Computed values

According to r²SCAN, Li_i in titanium diboride (#191) has a Bader charge on Li of 0.75 e, a μ(Li) of 0 μB, an Ω_rel of 8.7 Å3, a shortest lithium-boron distance of 1.83 Å and a shortest lithium-titanium distance of 1.97 Å.